ordered In0.5Al0.5As0.5Sb0.5 (Pmm2, orthorhombic), +2.4% biaxial strain parallel to (001)
functional: PW91
V/N: 30.3 A^3/atom